AuAg<sub>3</sub>SeS [I2<sub>1</sub>3], vacancy on the sulfur sublattice, in the growth that favours it most by r²SCAN with HSE06 band edges (remark: further charges may be stable) → formation energy ΔE<sub>f</sub> with the Fermi level at the center of the bandgap 1.04 eV
In2Ti2O7 [C2/m], Er on In's site, in the growth that favours it most by r²SCAN with HSE06 band edges → formation energy ΔE<sub>f</sub> with the Fermi level at the center of the bandgap 0.01 eV
SnCdAsP [I2<sub>1</sub>2<sub>1</sub>2<sub>1</sub>], hydrogen in an interstitial position, in the growth that favours it most by r²SCAN+rVV10 with HSE06 band edges → formation energy ΔE<sub>f</sub> with the Fermi level at the center of the bandgap 1.07 eV
SrRa<sub>2</sub>Se<sub>3</sub> [P-3m1], nitrogen-on-selenium substitution, site 1b at 0 0 0.5, in the growth that favours it most by r²SCAN+rVV10 with HSE06 band edges → formation energy ΔE<sub>f</sub> with the Fermi level at the center of the bandgap 1.74 eV
rock-salt PbSe [Fm-3m], Er on Pb's site, in the growth that favours it most by r²SCAN+rVV10 with HSE06 band edges (remark: further charges may be stable) → formation energy ΔE<sub>f</sub> with the Fermi level at the center of the bandgap -0.17 eV
Na<sub>2</sub>SiO<sub>2</sub>(OH)<sub>2</sub>·4H<sub>2</sub>O [P-1], vacancy on the oxygen sublattice, site 2i at 0.38 0.15 0.16, in the growth that favours it most by r²SCAN+rVV10 with HSE06 band edges (remark: further charges may be stable) → formation energy ΔE<sub>f</sub> with the Fermi level at the center of the bandgap 2.41 eV
KCdSb [P4/nmm], Sb on Cd's site, in the growth that favours it most by r²SCAN+rVV10 with HSE06 band edges (remark: further charges may be stable) → formation energy ΔE<sub>f</sub> with the Fermi level at the center of the bandgap 1.10 eV
α-ZnSO<sub>4</sub>, vacancy on the zinc sublattice, in the growth that favours it most by r²SCAN with HSE06 band edges (remark: By its imaginary polar vibration the perfect crystal would distort at 0 K, and these numbers are for the undistorted form) → formation energy ΔE<sub>f</sub> with the Fermi level at the center of the bandgap -0.47 eV
MoIn<sub>2</sub>O<sub>6</sub> [P4<sub>2</sub>/mnm], tin-on-indium substitution, in the growth that favours it most by r²SCAN with HSE06 band edges (remark: further charges may be stable; Its formation energy is below zero at every Fermi level, so either the crystal takes up this defect in bulk, or a competing phase that would limit it isn't listed) → formation energy ΔE<sub>f</sub> with the Fermi level at the center of the bandgap -1.46 eV
BaZnPF [P4/nmm], La on Ba's site, in the growth that favours it most by r²SCAN with HSE06 band edges (remark: further charges may be stable) → formation energy ΔE<sub>f</sub> with the Fermi level at the center of the bandgap -0.46 eV
TmRbP<sub>4</sub>O<sub>12</sub> [P2<sub>1</sub>/c], barium-on-rubidium substitution, in the growth that favours it most by r²SCAN with HSE06 band edges → formation energy ΔE<sub>f</sub> with the Fermi level at the center of the bandgap 0.71 eV
Ca3AsN [Pnma], interstitial N, in the growth that favours it most by r²SCAN with HSE06 band edges (remark: further charges may be stable) → formation energy ΔE<sub>f</sub> with the Fermi level at the center of the bandgap 1.56 eV